Calculated properties

| crystal | symmetry | theory | result |
|---|---|---|---|
| rhombohedral Rb3KCaCl6 | R-3c | r2SCAN+rVV10 | first-neighbor distance r(Ca–Cl) 2.72 Å; first-neighbor distance r(K–Cl) 3.10 Å; first-neighbor distance r(Rb–Cl) 3.33 Å |
| monoclinic K2SrNpCl8 | P2/m | r2SCAN+rVV10 | first-neighbor distance r(Np–Cl) 2.69 Å; first-neighbor distance r(Sr–Cl) 2.94 Å; first-neighbor distance r(K–Cl) 3.06 Å |
| tetragonal VFeCoRh | I-4m2 | r²SCAN | first-neighbor distance r(Co–Rh) 2.59 Å; first-neighbor distance r(V–Fe) 2.59 Å |
| tetragonal Nb2CoRh | P4/mmm | r²SCAN | first-neighbor distance r(Nb–Co) 2.74 Å; first-neighbor distance r(Nb–Rh) 2.74 Å |
| orthorhombic Y2TiS5 | Pnma | r²SCAN | first-neighbor distance r(Ti–S) 2.41 Å; first-neighbor distance r(Y–S) 2.79 Å |
| tetragonal Pd7AuAs2 | I4/mmm | r²SCAN | first-neighbor distance r(Pd–As) 2.46 Å; first-neighbor distance r(Pd–Au) 2.85 Å |
| tetragonal Sr2H2Po | I4/mmm | r²SCAN | first-neighbor distance r(Sr–H) 2.50 Å; first-neighbor distance r(Sr–Po) 3.58 Å |
| KRa4F10 | I4/m | r²SCAN | first-neighbor distance r(Ra–F) 2.72 Å; first-neighbor distance r(K–F) 2.81 Å |
| Ag3CuF6 | P-1 | r2SCAN+U | first-neighbor distance r(Cu–F) 1.88 Å; first-neighbor distance r(Ag–F) 2.09 Å |
| rhombohedral Mg2Au4ZnGe | R-3m | r²SCAN | first-neighbor distance r(Au–Zn) 2.73 Å; first-neighbor distance r(Mg–Au) 2.74 Å; first-neighbor distance r(Au–Ge) 2.84 Å |
| tetragonal Ta2Mo | I4/mmm | r²SCAN | first-neighbor distance r(Ta–Mo) 2.77 Å |
| tetragonal BaSr3Cl8 | I4/mmm | r2SCAN+rVV10 | first-neighbor distance r(Sr–Cl) 3.02 Å; first-neighbor distance r(Ba–Cl) 3.12 Å |
| atacamite Cu2(OH)3Cl | - | r2SCAN+U | first-neighbor distance r(O–H) 0.97 Å; first-neighbor distance r(Cu–O) 1.94 Å; first-neighbor distance r(H–Cl) 2.10 Å |
| Ta2CrRh | P4/mmm | r²SCAN | first-neighbor distance r(Ta–Cr) 2.65 Å; first-neighbor distance r(Ta–Rh) 2.76 Å |
| VNi14Al | P4/mmm | r²SCAN | nearest-neighbour spacing d(Ni–Ni) 2.46 Å; first-neighbor distance r(Ni–Al) 2.48 Å; first-neighbor distance r(V–Ni) 2.48 Å |
| BaNi2P4 | I4/mmm | r²SCAN | first-neighbor distance r(Ni–P) 2.21 Å; first-neighbor distance r(Ba–P) 3.28 Å |